[HSE06] CsInBr₂(001) (C2/c, monoclinic), 10.0 Å thick: E_vac − E_CBM = 1.77 eV
[r²SCAN] Fe₃Sn₄ (C2/m, monoclinic), neutral vacancy on the Sn sublattice (site 1 of 2), Fe-rich limit, 28-atom supercell (remark: doubtful: it includes the strain energy of another functional's geometry): defect formation energy = 1.85 eV
[MACE-MPA-0 (machine-learned potential)] TiTaRuAl5 (P4/mmm), neutral Ru vacancy, 32-atom cell, from the pure elements: defect formation energy = 1.21 eV
[WC] BaCuBiTe₃(010) (P2₁/m, monoclinic), 8.8 Å thick: E_vac − E_CBM = 3.05 eV
[LDA] Rb2KCu3As2 (R-3m), neutral Rb vacancy, 32-atom cell, from the pure elements (remark: doubtful: it includes the strain energy of another functional's geometry): defect formation energy = 1.35 eV
[r²SCAN+rVV10] BaAu₅(101̄0) (P6/mmm, hexagonal), 8.0 Å thick: work function = 4.43 eV
[r²SCAN] Zr₄GaSb (P4/mcc, tetragonal), neutral H interstitial, 24-atom supercell, referenced to the pure elements: defect formation energy = -0.79 eV
[PBE0] MgPd3O6 (Cmmm), Cu substituting for Pd (6-fold site), 1 in 12: calculated ε(lowest unoccupied) − ε(highest occupied) = 0.000 eV